We ran DD-PBE0 on HSE06 geometries on a vacancy of O next to a vacancy of O in monoclinic HfO2 (space group P21/c) (charge -3, spin 1/2, on the O site with 4 Hf at a mean 2.20 Å and the O site with 4 Hf at a mean 2.20 Å, about Ci symmetry, nucleus: Hf with 5 O at 2.09 to 2.38 Å, 3.17 Å from the atom with the most spin, mean of 2 alike) (remark: hardly checked against measurements for such a metal; the orbital term is left out, and may be large; the isotropic part lacks core polarization) and found that its Hf-177 isotropic HFCC is 51.3 MHz and its ¹⁷⁷Hf anisotropic hyperfine parameter b (A∥ = a + 2b) is -4.33 MHz.